Calculated properties

RhTeCl (C2/m) / r2SCAN+rVV10 / quadrupole coupling size (Cl) 8.12 MHz / highest NQR line (Cl) 4.30 MHz
indium chromium oxide In3CrO6 (P2_1/c) / HSE06 / theoretical least direct gap 2.50 eV
lanthanum iron cobalt silicide LaFeCoSi2 (I-4m2) / r2SCAN / mean spins with what they induce (Fe) 1.34 μB / mean spins with what they induce (Co) 0.86 μB
Rb2NiCl6 (Fm-3m) / r2SCAN+U+rVV10 / shear modulus 10.8 GPa / Young's modulus 27.5 GPa / Poisson ratio 0.27 / density 3.26 g/cm³ / hydrostatic bulk modulus 19.7 GPa / universal anisotropy index 0.44
Ag6AuBi (P-6m2) / r2SCAN / volume 18.8 Å³ per atom
magnesium platinum germanide Mg8Pt2Ge (C2/m) / r2SCAN / mean Bader charge (Mg) 1.48 e / mean Bader charge (Pt) -4.39 e / mean Bader charge (Ge) -3.06 e
Mg14ZrGa (Amm2) / r2SCAN / plasma frequency 3.95 eV / rms Fermi velocity 5.26 ×10⁵ m/s / resistivity times mean free path 18.2 ×10⁻¹⁶ Ω m² / lowest plasma frequency 3.56 eV / highest plasma frequency 4.15 eV / resistivity times mean free path along best axis 17.1 ×10⁻¹⁶ Ω m²
francium potassium lutetium iodide Fr2KLuI6 (Fm-3m) / r2SCAN+rVV10 / distance to the next valence band 0.00 eV
mercury thorium chloride HgThCl6 (R-3) / r2SCAN + SOC / valence spin splitting 0.00 meV / valence spin splitting coefficient α 0.00 eV Å / conduction spin splitting 0.00 meV / conduction spin splitting coefficient α 0.00 eV Å
Fe2Pt9Ga (P4/mmm) / r2SCAN / states at the Fermi level 0.69 per eV per atom
AgHfF6 (Fm-3m) / r2SCAN / density 4.47 g/cm³
intermetallic La3Rh4Al2 (C2/m) / r2SCAN / interband ε2 (0.5 eV) 70 / interband ε2 (0.75 eV) 46 / interband ε2 (1 eV) 33 / interband ε2 (1.25 eV) 26 / interband ε2 (1.5 eV) 23 / interband ε2 (2 eV) 20